Calculations on aluminum incorporated on the titanium sublattice in C15 TiCo<sub>2</sub> (1 in 8) with PBEsol yield a substitution energy of 0.2 eV. Calculations on silicon incorporated on the germanium sublattice in Ta<sub>2</sub>Ge in Pnma (1 in 8) with PET-OMat-S (machine-learned potential) yield a substitution energy of -0.6 eV.